First-principles data

According to LDA, Bi2SbS3 in P-3m1, No. 164 has a density ρ of 7.649 g/cm3, a ⟨dNN⟩ of 2.874 angstrom, an a-axis length of 4.382 angstrom, a c of 8.302 angstrom and a mean bond length between the S site and its 6 nearest neighbours of 2.884 angstrom.